[DFT (PBEsol)] BeAlGaO4 (P21/m) (remark: doubtful: it includes the strain energy of another functional's geometry): alloy formation enthalpy from the P21/m parent compounds BeGa2O4 and BeAl2O4 = 6.476 meV/atom
[DFT (PBEsol)] ordered BeAl0.5Ga1.5O4 (Pm) (remark: doubtful: it includes the strain energy of another functional's geometry): alloy formation enthalpy from the P21/m parent compounds BeGa2O4 and BeAl2O4 = 4.974 meV/atom